Compound & Symmetry & Functional & Result \\
\hline
FeSc$_{4}$Te & #15 & DFT-r2SCAN & V$_{zz}$ at the Fe nucleus -2.12 ×10²¹ V/m²; EFG asymmetry parameter η at the Fe site 0.19; V$_{zz}$ at the Te nucleus -8.38 ×10²¹ V/m²; EFG asymmetry parameter η at the Te site 0.66 \\
AuMgYZn & #216 & DFT-r2SCAN & density of states at the Fermi level 0.48 per eV per atom \\
AsBa$_{3}$Pd & #14 & r²SCAN+rVV10 & ΔE$_{f}$ -0.89 eV per atom \\
AgGa$_{3}$La & #119 & DFT-r2SCAN & avg. Bader charge (La) 1.48 e; avg. Bader charge (Ag) -0.57 e; avg. Bader charge (Ga) -0.30 e \\
BCa$_{3}$O$_{3}$Sb & #194 & DFT-r2SCAN & in-plane (ab) hole effective mass 1.4 m₀; hole mass parallel to the c-axis 2.4 m₀ \\
MoV$_{4}$W$_{4}$ & #139 & DFT-r2SCAN & lightness (L*) 80; CIELAB a* (+ red, − green) 1; CIELAB b* 1; chroma (C*$_{ab}$) 2 \\
Ta3Nb4Mo4 & C2/m & DFT-r2SCAN & calculated band gap with SOC 0.00 eV \\
Ag$_{2}$AlSr & #194 & DFT-r2SCAN & volume-normalized absorption cross section of a small nanosphere in water (400–700 nm) 48 μm²/μm³; volume-normalized absorption cross section of a small nanosphere in water (700–1350 nm) 4.6 μm²/μm³ \\
MoZn$_{5}$ & #65 & DFT-r2SCAN & V$_{zz}$ at the Mo nucleus -1.28 ×10²¹ V/m²; EFG asymmetry parameter η at the Mo site 0.41; magnitude of the Mo quadrupole coupling constant 0.682 MHz; maximum molybdenum nuclear quadrupole resonance (NQR) frequency 0.198 MHz \\
FeO$_{12}$Ru$_{2}$Sr$_{6}$ & #12 & r²SCAN+U & mean atomic volume 13.8 Å^3/atom \\
Ba4Bi5As2 & P2/m & r²SCAN+rVV10 & Ba 5d partial density of states at the Fermi level per eV per Ba atom 0.18; Bi 6s partial density of states at the Fermi level per eV per Bi atom 0.024; Bi 6p partial density of states at the Fermi level per eV per Bi atom 0.51; As 4s partial density of states at the Fermi level per eV per As atom 0.035; As 4p partial density of states at the Fermi level per eV per As atom 0.25 \\
Ag$_{2}$Se$_{6}$Sn$_{3}$Y & #12 & r²SCAN+rVV10 & Ag 4d partial density of states at the Fermi level per eV per Ag atom 0.13; Y 4d partial density of states at the Fermi level per eV per Y atom 0.19; Sn 5s partial density of states at the Fermi level per eV per Sn atom 0.27; Sn 5p partial density of states at the Fermi level per eV per Sn atom 0.066; Se 4p partial density of states at the Fermi level per eV per Se atom 0.34 \\
Fe15Co & Pm-3m & DFT-r2SCAN & shortest Fe–Co distance 2.45 Å; minimum Fe–Fe interatomic distance 2.47 Å \\
AgRaTe$_{3}$Y & #63 & r²SCAN+rVV10 & V$_{zz}$ at the Ag nucleus -1.36 ×10²¹ V/m²; EFG asymmetry parameter η at the Ag site 0.75; V$_{zz}$ at the Ra nucleus -1.08 ×10²¹ V/m²; EFG asymmetry parameter η at the Ra site 0.62; V$_{zz}$ at the Y nucleus 1.71 ×10²¹ V/m²; EFG asymmetry parameter η at the Y site 0.69 \\
B$_{2}$Fe$_{2}$Sc & #139 & DFT-r2SCAN & minimum B–B interatomic distance 1.84 Å; shortest Fe–B distance 2.17 Å; shortest Sc–B distance 2.56 Å \\
HfSc$_{4}$Zn$_{5}$ & #123 & DFT-r2SCAN & lightness (L*) 77; CIELAB a* (+ red, − green) -1; CIELAB b* 4; chroma (C*$_{ab}$) 4 \\
Zr3SnCN & P-3m1 & DFT-r2SCAN & unscreened Drude plasma energy 3.34 eV; smallest principal Drude plasma energy ħω_p 2.01 eV; lowest plasmon energy 16.01 eV; plasmonic figure of merit −ε′/ε″ at 633 nm 0.08; absorptance averaged over the solar spectrum in the opaque limit 42 %; fraction of daylight transmitted by a 10-nm-thick film 23 % \\
HfNbSe$_{4}$ & #12 & r²SCAN+rVV10 & C46 -12.3 GPa \\
Ga$_{2}$NiSr & #63 & DFT-r2SCAN & avg. Bader charge (Sr) 1.33 e; avg. Bader charge (Ni) -0.72 e; avg. Bader charge (Ga) -0.31 e \\
C$_{5}$H$_{8}$O$_{5}$ & #5 & r²SCAN+rVV10 & conduction-band effective mass at 2° from the normal to the (001) plane 5.0 m₀; electron mass 2° off the a-axis 17 m₀; electron effective mass along b 18 m₀ \\
BaLaN$_{3}$Zr & #11 & DFT-r2SCAN & V$_{zz}$ at the Ba nucleus 17.6 ×10²¹ V/m²; EFG asymmetry parameter η at the Ba site 0.86; magnitude of the Ba quadrupole coupling constant 101 MHz; maximum barium nuclear quadrupole resonance (NQR) frequency 56.2 MHz; V$_{zz}$ at the La nucleus -15.6 ×10²¹ V/m²; EFG asymmetry parameter η at the La site 0.36 \\
C8H8N6O12 & P-1 & r²SCAN+rVV10 & E$_{hull}$ 628 meV atom⁻¹; cohesive energy of the solid 4.49 eV per atom; volumetric mass density 1.75 g cm⁻³ \\
MnCrWO6 & P-1 & r²SCAN+U & number of electrons in occupied 2p states per O atom 4.9; O 2p-band center vs. VBM (occupied states) -3.58 eV \\
Fe3VSe4 & P-4 & DFT-r2SCAN & conduction-band effective mass 2.80 m₀ \\